Computed values

At the N12 level, the Zr-Ru-In compound ZrRu2In [Cmmm] shows a calculated bandgap of 0.0 eV.
At the B1WC level, CdHfO3 [R-3] shows a calculated bandgap of 4.4 eV.
According to r²SCAN, the lanthanum platinum nitride LaPtN [P4_2/mmc] has a calculated bandgap of 0.0 eV.
According to HSE06, nickel disilicide [Fm-3m] (+0.75% biaxial strain in the (110) plane) has a calculated bandgap of 0.0 eV.
At the PBEsol level, Ge2Sn4Se5Te [P3m1] (-1.5% biaxial strain in the (11-20) plane, other dimensions held) shows a calculated bandgap of 0.0 eV.
According to GW (G₀W₀@LDA), CsH2I [Pmmn] has a calculated bandgap of 6.5 eV.
At the HSE06 level, PdPtAgGa [I4/mmm] (+1% biaxial strain in the (001) plane) shows a calculated bandgap of 0.0 eV.
According to HSE06, AlKSbH [R3m] (+2% biaxial strain in the (0001) plane) has a calculated bandgap of 2.4 eV.